Computed values

an isolated pair of neutral Sc and Re atoms, lowest electronic state found, head-on collision, by centre-of-mass energy; scalar-relativistic CCSD(T) (remark: not checked against measurements); distance of closest approach at 300 eV: 0.840 angstrom; distance of closest approach at 1000 eV: 0.620 angstrom; distance of closest approach at 3000 eV: 0.4424 angstrom
oxygen vacancy (V_O) close to the interface between amorphous SiO<sub>2</sub> and amorphous InGaZnO<sub>4</sub> (model 2), 6.4 Å into the amorphous InGaZnO4 from interface 2, total charge 0, reaction: the O vacancy + H2 → 2 H on its cations; RPBE (remark: one path at one site in one model; not checked against measurements); E<sub>TS</sub> − E<sub>FS</sub>: 1.08 eV
tricarbonyl(2,3-dimethylbutadiene)ruthenium adsorbed on Co(0001), with a full layer of H in fcc hollows, molecular adsorbate, areal density 1.19 nm⁻²; r²SCAN+rVV10; adsorbate net charge from Bader analysis: -0.03 e; adsorbate-induced work-function shift, Δφ: -0.03 eV; modulus of the adsorbate's Hirshfeld-projected spin magnetic moment: 0.00 μB
amorphous Ga-Zn oxide (Ga:Zn = 1:5), Ga atom (neighbours O at 1.84, 1.85 and 1.89 Å; nearest metal Zn at 2.93 Å; 1.84 Å from the defect) with the most spin in its sphere at an O vacancy (charge +1; the missing O was bonded to 1 Ga and 2 Zn; nearest metals Ga at 1.8 Å, Zn at 2.0 Å, Zn at 2.7 Å, Zn at 2.8 Å and Zn at 2.8 Å); HSE06 on r²SCAN geometries (remark: not checked against measurements; a learned potential made the glass; this method's Ga and In couplings were 30 to 70% too small in two measured radicals; the isotropic part lacks core polarization; this form is never the stable one in HSE06); isotropic component of the ⁶⁹Ga hyperfine coupling tensor: 1903 MHz; ⁶⁹Ga hyperfine tensor principal component with the smallest absolute value: 1832 MHz; ⁶⁹Ga hyperfine tensor eigenvalue of second-largest magnitude: 1834 MHz; principal ⁶⁹Ga hyperfine coupling constant of largest magnitude: 2041 MHz
gallium arsenide GaAs (F-43m, No. 216), Te_As at the Ga core of the 30° Shockley partial dislocation, Burgers vector 1/6⟨112⟩, line along ⟨110⟩, glide plane (111), core structure: glide set, with its core atoms paired along the line, one defect per 16.0 Å of line; DFT-r2SCAN (remark: this method missed its lab check in Si; includes the potential of a charged line, which depends on the cell); segregation energy to the dislocation for charge state +1, sign chosen so that positive means attraction: 0.43 eV
ScF<sub>3</sub>(100) surface at a six-coordinate site, reaction Sc* + F* + Sn(acac)2(g) → Sc(acac)* + SnF(acac)(g) at a top Sc atom (originally bonded to 6 F), 1.62 nm² surface cell; r²SCAN+rVV10 (remark: not checked against measurements); ligand uptake energy (negative = exothermic): -1.11 eV
reaction 3 IrF6(g) + 35/4 SiH4(g) → Ir3Si5(s) + 15/4 SiF4(g) + 16 H2(g) + 3 HF(g); RPBE//rev-vdW-DF2 (remark: this method missed its lab check, putting depositions too far uphill); electronic energy of reaction: -40.08 eV; Δ<sub>r</sub>G at 200 °C, p<sub>i</sub> = 1 bar for every gas: -45.85 eV; Δ<sub>r</sub>G at 300 °C, p<sub>i</sub> = 1 bar for every gas: -46.99 eV; Δ<sub>r</sub>G at 400 °C, p<sub>i</sub> = 1 bar for every gas: -48.17 eV
dissociative ionization of gas-phase AlH(CF<sub>3</sub>) by electron impact to give Al(CF<sub>3</sub>)⁺ + H + 2e⁻; r²SCAN-D4//ωB97X-D3(BJ) (remark: not checked against measurements); 0 K thermochemical threshold energy: 10.53 eV
gaseous CoOBr2, name: dibromooxocobalt; ωB97M-V//ωB97X-D3(BJ) (remark: not checked against measurements; the double hybrid and the other functionals disagree); adiabatic EA: 4.74 eV
gas-phase ion-pair production with cation rearrangement (e⁻ + RuH<sub>2</sub>Cl → RuH<sub>2</sub>⁺ + Cl⁻ + e⁻); PBE0-D3(BJ)//ωB97X-D3(BJ) (remark: not checked against measurements; a species has a lower, rearranged form); 0 K thermochemical threshold energy: 7.31 eV
Te-doped 3C-SiC (F-43m) with 6.25% of the C sites substituted (3.0×10²¹ cm⁻³), neutral dopants arranged periodically, fixed undoped r2SCAN cell, without spin-orbit interaction; HSE06 on r²SCAN geometries (remark: this method missed its lab check); Drude effective mass of the dopant-free host with as many conduction electrons, modelled with rigid bands: 0.452 m₀; unscreened free-carrier plasma energy from rigid filling of the undoped host's conduction bands to the same electron concentration: 4.29 eV
amorphous SiO<sub>2</sub> with 4.1 OH/nm², dimethylbis(methylcyclopentadienyl)hafnium adsorbed on a full inhibitor layer of bis(dimethylamino)dimethylsilane (bound by SiMe2(NMe2)2 + H* → SiC4H12N* + C2H7N; 2.1 per nm²), less one molecule per cell,, 1.45 nm² supercell; r²SCAN+rVV10 (remark: one patch of a glass that a learned potential made; the reference layer relaxed to a lower form; the slab has a lower form); shortest distance from the molecule's H to the surface's O: 2.40 angstrom; precursor Hf height relative to the top of the undisturbed layer (highest heavy atom): 0.4 angstrom; Bader charge of the adsorbate: 0.00 e